Computed values

Q: What does OFR2 give for a neutral missing Ga atom (V_Ga) (9-fold site) in CaCoGa6 (P4/mmm, #123) (32-atom cell, chemical potentials of the pure elements) (remark: doubtful: it includes the strain energy of another functional's geometry)?
A: The formation energy E_f is 1.52 eV.

Q: What does MGGAC give for Cu5Pd (Cmmm, #65)?
A: The density of states within about 0.4 eV of the Fermi energy is 0.287 states/eV per atom.

Q: What does DFT-r2SCAN give for Sb substituting for Ge (site 1 of 11) in SnGe11 (Pm) (1 in 44) (remark: doubtful)?
A: The energy of substitution is 0.66 eV.

Task: estimate the DFT-HSE06 result for the (10-10) surface of TiNb2C (P63/mmc) (10.6 Å film).
Answer: calculated electronic band gap 0.00 eV

Task: estimate the N12 result for a neutral F interstitial defect (F_i) in Cl4HNa5 (I4/mmm, #139) (30-atom host supercell).
Answer: net spin magnetic moment per cell 0.992 μB

Task: estimate the DFT-r2SCAN result for the (100) face of BaNb2O6 (Pbam, #55) (12.1 Å slab).
Answer: surface energy 0.77 J m⁻²

Task: estimate the DFT-r2SCAN result for a neutral B interstitial defect (B_i) in Co6NiSi7 (C2/m, #12) (28-atom host supercell) (remark: doubtful: the cells may differ in a second way, such as a distortion that only some of them made, so their differences needn't come from the stated change).
Answer: density of states within about 0.4 eV of the Fermi energy 0.320 states/eV per atom, net spin magnetic moment per cell 0.001 μB and highest spin moment of any atom 0.003 μB

Task: estimate the DFT-PBEsol result for the (10-10) face of BaCuO2 (P3_121, #152) (6.5 Å slab).
Answer: surface energy 0.67 J m⁻²

Task: estimate the DFT-r2SCAN result for a Cd substitutional on Ca (Cd_Ca) (16-fold site) in Ca3PdZn8 (C2/m, #12) (1/9 substitution).
Answer: density of states within about 0.4 eV of the Fermi energy 0.365 states/eV per atom

Q: What does DFT-HSE06 give for the (010) face of Al3NbTi2 (Cmmm, #65) (11.9 Å slab)?
A: The density of states within about 0.2 eV of the Fermi energy is 0.517 states/eV per atom.

Task: estimate the DFT-PBEsol result for Ru8SiGe7 (R3).
Answer: polycrystalline transverse sound velocity 3.020 km s⁻¹ and Debye temperature from elastic constants 417.4 K

Q: What does DFT-HSE06 give for the (010) surface of FeBi2HfO6 (P21/c) (12.0 Å film)?
A: The electron affinity (EA) is 2.76 eV.

Q: What does DFT (LDA) give for a Si substitutional on Ga (Si_Ga) (site 5 of 6) in AlGa6Sb7 (P1, #1) (1/12 substitution) (remark: doubtful: it includes the strain energy of another functional's geometry)?
A: The energy of substitution is 1.14 eV.

Q: What does DFT-PBEsol give for the (110) face of AlRu2Si (P4/mmm, #123) (8.3 Å slab)?
A: The surface energy is 2.39 J m⁻².

Q: What does DFT-HSE06 give for the (001) face of InNSc2 (Cmcm, #63) (11.2 Å slab)?
A: The calculated electronic band gap is 0.00 eV.

Task: estimate the DFT-PBEsol result for a Mo substitutional on Ta (Mo_Ta) in wolframite-type O4ScTa (1/4 substitution) (remark: doubtful: two programs disagree under PBEsol).
Answer: highest spin moment of any atom 0.769 μB

Task: estimate the r2SCAN+SOC result for the (100) face of PdZn3 (I4/mmm, #139) (5.5 Å slab).
Answer: WF 4.37 eV

Q: What does DFT-HSE06 give for H6K2Pd (Fm-3m, #225)?
A: The a is 8.193 angstrom, the density ρ is 2.303 g/cc, the mean distance to the closest neighbouring atom is 1.913 angstrom and the average distance from K to its 12 nearest neighbors is 2.928 angstrom.

Q: What does DFT-PBEsol give for BaMg6Ag3Au (P-6m2)?
A: The E_form is -0.30 eV/atom.

Q: What does DFT-r2SCAN give for the (110) surface of DyAg2In (Fm-3m) (4.9 Å film)?
A: The WF is 3.32 eV.

Task: estimate the PET-OMat-S (machine-learned potential) result for Ge2HfNi4Si2Zr2 (Immm, #71).
Answer: mean atomic volume 14.7 Å³/atom

Task: estimate the PET-OMat-S (machine-learned potential) result for a Ni substitutional on Co (Ni_Co) (site 1 of 2) in Al2Co2IrMn2Pt (P-4m2, #115) (1/8 substitution).
Answer: energy of substitution -0.05 eV

Task: estimate the DFT-PBEsol result for a neutral Cd vacancy (site 3 of 6) in Cd6S5Se (Cm) (36-atom cell) (remark: doubtful).
Answer: net spin magnetic moment per cell 0.357 μB and highest spin moment of any atom 0.050 μB

Q: What does HSE12s give for the (110) surface of K2LiInAs2 (Cmce) (9.9 Å film)?
A: The electron affinity (EA) is 2.48 eV.

When AlFe (Pm-3m) is measured, a = 2.908 Å (CsCl type, powder diffraction).
Task: estimate the DFT-r2SCAN result for AlFe (Pm-3m, #221).
Answer: a 2.849 angstrom

Task: estimate the DFT-r2SCAN result for the (110) face of AgCaGaMg (F-43m, #216) (9.8 Å slab).
Answer: surface energy 0.70 J m⁻²

Q: What does OFR2 give for a Cu substitutional on Co (Cu_Co) in CoSn2 (I4/mcm, #140) (1/8 substitution) (remark: doubtful: it includes the strain energy of another functional's geometry)?
A: The energy of substitution is 0.41 eV.

Task: estimate the HSE12s result for GdVO4 (I41/a).
Answer: magnetic moment 1.17 μB/atom

Q: What does MS1 give for a neutral Sn-on-Si antisite (Sn_Si) in Ge2N8Si3Sn (R-3m, #166) (28-atom cell, chemical potentials of the pure elements) (remark: doubtful: it includes the strain energy of another functional's geometry)?
A: The formation energy E_f is 4.42 eV.

Q: What does DFT-r2SCAN give for Cu6In2SbSn (Pmm2, #25)?
A: The mean atomic volume is 17.1 Å³/atom.

Task: estimate the DFT-r2SCAN result for a neutral missing Y atom (V_Y) in Ga2Mg3PtY3 (P31m, #157) (27-atom host supercell).
Answer: density of states within about 0.4 eV of the Fermi energy 0.715 states/eV per atom

Q: What does optB88-vdW give for BiCSc3 (R-3m, #166)?
A: The calculated electronic band gap is 0.00 eV.